When O-vacancy defect in an a-In-Zn-O film composition of In:Zn = 5:1 (atomic) (model 6 (174 atoms/cell), Fermi level at EC, reservoir ½O2) is calculated with DFT-r2SCAN (remark: a learned potential made the glass; not checked against measurements), the site-minimum formation energy, charge +2 is 1.31 eV and the site-minimum formation energy, charge 0 is 2.97 eV.

When O vacancy in a-InGaZnO4 (model 5 (168 atoms/cell), Fermi level at EC, reservoir ½O2) is calculated with HISS (remark: a learned potential made the glass; not checked against measurements; corrected for the glass's own relaxation), the site-minimum formation energy, charge +2 is 3.47 eV.

When an O vacancy in amorphous In-Zn oxide (In:Zn = 2:1) (168-atom sample no. 4, Fermi level at the conduction band minimum, against ½O2) is calculated with HISS (remark: a learned potential made the glass; not checked against measurements), the site-minimum formation energy, charge +2 is 2.20 eV and the site-minimum formation energy, charge 0 is 2.89 eV.

When O vacancy in a-Ga2O3 (model 6 (180 atoms/cell), Fermi level at EC, reservoir ½O2) is calculated with DFT-HSE06 (remark: a learned potential made the glass; not checked against measurements), the site-minimum formation energy, charge 0 is 2.91 eV.